- cubic titanium(II) hydride, ε_[110] = -1%, uniaxial: r²SCAN (remark: doubtful: the cells may differ in a second way, such as a distortion that only some of them made, so their differences needn't come from the stated change; without LO-TO splitting) top zone-centre optical mode 1364 cm-1
- ordered AlP0.125As0.625Sb0.25 (R3m), under biaxial strain of +0.5% in the (11-20) plane: PET-OMat-S (machine-learned potential) E_strained − E_unstrained 0.489 meV/atom, average of the two in-plane principal stresses (tension taken as positive) 0.649 GPa